First-principles data

(1 0 0) tetragonal Co2HfSi2 surface [I4/mmm, tetragonal], 5.5 Å slab by DFT (PBEsol) → work function φ 4.6 eV
half-Heusler LuNiSb [F-43m], (110) surface, 8.7 Å film by DFT (PBEsol) → surface energy σ 1.5 J/m^2